Computed values

| Compound | Case | Method | Remark | Adsorption energy difference from the bare surface (positive if weaker) [eV] |
|---|---|---|---|---|
| Rh(EtCp)(CO)2 adsorbed on Rh(111) precovered with 5.7 NH per nm² | 1.57 nm² of surface per periodic cell | r²SCAN+rVV10//rev-vdW-DF2 | the same calculation in rev-vdW-DF2 missed its lab check on clean surfaces; it may split as it lands; the slab's lower magnetic state isn't used | 0.89 |
| Mo((CH3)3CN)2Cl2 adsorbed on Mo(110) precovered with 3.4 C2H5 per nm² | 1.75 nm² of surface per periodic cell | rev-vdW-DF2 | this method missed its lab check on clean surfaces; it may split as it lands; an adsorbed state may be short-lived | 1.54 |
| Ir(EtCp)(cod) adsorbed on Ir(211) precovered with 7.7 O per nm² | 1.82 nm² cell, cod: 1,5-cyclooctadiene | optB88-vdW//rev-vdW-DF2 | the same calculation in rev-vdW-DF2 missed its lab check on clean surfaces; an adsorbate's ring lies on the surface, and has nearly left its metal; it binds differently on the clean surface | 1.55 |
| H2O adsorbed on the (10-15) surface of Ru precovered with 1.2 chd per nm² | 1.69 nm² cell, chd: 1,3-cyclohexadiene | optB88-vdW//rev-vdW-DF2 | the same calculation in rev-vdW-DF2 missed its lab check on clean surfaces; the clean surface's cell may differ in width | 0.17 |